Calculated properties

compound & method & remark & result \\
\hline
PbI2 on WSTe & r2SCAN+rVV10 with HSE06 band edges & this method failed a lab check: barrier for holes & valence band offset of WSTe with respect to PbI2 2.17 eV \\
CdPSe3 on SnS & r2SCAN+rVV10 with HSE06 band edges & this method failed a lab check: barrier for holes & valence band offset of SnS with respect to CdPSe3 1.11 eV \\
WSeTe on MoSe2 & r2SCAN+rVV10 with HSE06 band edges & this method failed a lab check: barrier for holes & valence band offset of MoSe2 with respect to WSeTe -0.872 eV \\
vertical MoSSe/PtS2 heterostructure of monolayers & r2SCAN+rVV10 with HSE06 band edges & this method failed a lab check: barrier for holes & valence band offset of PtS2 with respect to MoSSe -1.24 eV \\